At the PBEsol level, neutral antisite magnesium on the gold sublattice (site 3 of 3) in Sr2MgAu4Ge3 (space group P-4m2, tetragonal) (calculated in a cell of 30 atoms) shows an electronic DOS in a window of about ±0.4 eV centered on the Fermi energy of 0.407 states/eV per atom.